DFT results

Compound & Space group & Theory & Bulk modulus K [GPa] \\
\hline
ordered Zr0.4Ti0.6N & C2/m & SevenNet-l3i5 (machine-learned potential) & 264 \\